Simulation summary

When a C atom (in CH3O; bonded to 3 H and O) of reacted Ge(OMe)4 (split into C3H9GeO3 (on Cu) and CH3O (on Cu)) on pristine Cu(111) (at a coverage of 1.14/nm²) is calculated with r2SCAN on r2SCAN+rVV10 geometries (remark: other products may be lower), the Bader charge of C (ground state) is 0.45 e, the Bader charge of C (with the core hole, counting its charge) is -0.60 e and the adsorbate's gain of Bader electrons with the core hole (which overstates the charge transfer) is 0.54.
When Fe_Ga in monoclinic Ga₂O₃ (octahedral Ga site, charge +2, 3 unpaired electrons, no free-carrier scattering, 1e20 defects/cm³, averaged over directions) is calculated with PBEsol (partly with r2SCAN force constants) + T-matrix and Boltzmann transport (remark: the same calculation in r2SCAN missed its lab check on dopants that give free carriers; the defect's scattering is probably a little low; leaves out scattering by the defect's spin or reorientation; the change in the bonds probably reaches beyond the atoms calculated; sensitive to a small gap between the defect's levels), the lattice thermal conductivity at 300 K (with only the defect's force-constant change) is 14.8 W/(m K).
We ran harmonic transition-state theory on rev-vdW-DF2 on the reaction Si(CH3)(OC(CF3)(CHC(CF3)(O)))* → hfac* + SiCH3* on Ru(0001) (hfac: hexafluoroacetylacetonate) (remark: this method missed its lab check on barriers) and found that its log10 of the forward rate constant in s⁻¹ (200 °C) is 9.8, its log10 of the forward rate constant in s⁻¹ (300 °C) is 10.3, its log10 of the forward rate constant in s⁻¹ (400 °C) is 10.7 and its log10 of the backward rate constant in s⁻¹ (300 °C, per site at unit coverages) is 9.5.
We ran ωB97M-V/SMD//B3LYP-D4 on the process H₃PO₄ + GeCl₃(OGeH₃) → P(O)(OH)₂(OGeCl₃) + GeH₃(OH) in the aqueous phase (1 molar in pure water, molecules treated as undissociated, explicit solvent omitted) (remark: checked against only a few measurements) and found that its Gibbs energy of reaction at 25 °C is 23.9 kJ/mol and its electronic energy of reaction is 20.0 kJ/mol.
We ran scalar-relativistic r2SCAN on the Sn–Ir pair (neutral atoms, isolated) (lowest electronic state found, unrestricted calculation) and found that its net number of unpaired spins (1.8 Å apart) is 1, its net number of unpaired spins (2 Å apart) is 1 and its net number of unpaired spins (2.2 Å apart) is 1.
When an extra Sr atom in organosilicate glass (SiCOH) with CH2 as a quarter of its bridges (charge +2, mean over cells) is calculated with r2SCAN (remark: not checked against measurements; the glass is a bond-switching model), the barrier to migrate 10 Å from its lowest site is 1.50 eV.
When the aqueous conversion of [In(C3H7NO2)(OH)(H2O)4]²⁺ (octahedral, singlet, ligand bound by 1 carboxyl O, protonated at amine N) to [In(C3H6NO2)(H2O)4]²⁺ (octahedral, singlet, ligand bound by 1 amine N and 1 carboxyl O) (balanced by liquid water; ligand, in any protonation state: β-alaninate) is calculated with r2SCAN-D4/SMD//B3LYP-D4 with no outer waters (remark: not checked against measurements), the standard Gibbs energy change at 25 °C is 7.3 kJ/mol.
When Sc₂Au₂Sn (space group P4/mbm) (crystal structure from r2SCAN) is calculated with r2SCAN + Boltzmann transport with a constant mean free path (remark: this method missed its lab check; the bands' parts of the mean Hall coefficient nearly cancel, so unequal scattering could change even its sign; so anisotropic that a polycrystal's value can lie far from the mean), the ordinary weak-field Hall coefficient at 295 K (negative if electron-like) (field along a) is -1.52 ×10⁻¹⁰ m³/C, the ordinary weak-field Hall coefficient at 295 K (negative if electron-like) (field along c) is 8.48 ×10⁻¹⁰ m³/C and the ordinary weak-field Hall coefficient at 295 K (negative if electron-like) (averaged over directions) is 1.82 ×10⁻¹⁰ m³/C.
We ran HSE06 on Au on Si's site in diamond cubic Si (space group Fd-3m) (in its lowest form at each charge) (remark: the spin is unsure) and found that its lowest principal value of the elastic dipole (positive if it expands the crystal) (charge -1, Fermi level at the valence band top) is -7.9 eV, its middle principal value of the elastic dipole (positive if it expands the crystal) (charge -1, Fermi level at the valence band top) is 5.9 eV and its highest principal value of the elastic dipole (positive if it expands the crystal) (charge -1, Fermi level at the valence band top) is 5.9 eV.
We ran optB88-vdW//rev-vdW-DF2 on the reaction Al(CH3)2Cl* + ScCl3* → Al(CH3)2Cl2* + ScCl2* on Al/Sc-terminated Al3Sc(111) (remark: this method puts whole depositions too far uphill) and found that its reaction energy (each species adsorbed separately) is 1.00 eV.
When the gas-phase reaction In(acac)3 → In(acac)2 + acac (acac: acetylacetonato) is calculated with PBE0-D3(BJ), the In-O distance to the leaving ligand in the reactant is 2.139 Å, the total Wiberg-Mayer bond order to the leaving ligand is 0.80, the Bader charge on the leaving ligand in the reactant is -0.70 e and the electronic dissociation energy to unrelaxed fragments is 433 kJ/mol.
We ran DD-r2SCAN on Irᵢ in beta-Si₃N₄ (ground-state structure at each charge state q) (remark: the supercell may bias an open shell's anisotropy; not checked against measurements) and found that its slope of the formation energy with tensile biaxial strain in the (001) plane (charge +1, Fermi level at the valence band top) is -89 meV/% and its slope of the formation energy with tensile strain under uniaxial stress along [100] (charge +1, Fermi level at the valence band top) is -26 meV/%.